## zinc-blende gallium monophosphide, P-vacancy-assisted migration of P-site Se, path: the lowest for long-range travel, charge -2
r2SCAN results
remark: a rival form or path lies close; it may have changed its form; not checked against measurements
migration barrier at -2% biaxial strain in the (001) plane in the most favourable orientation: 3.046 eV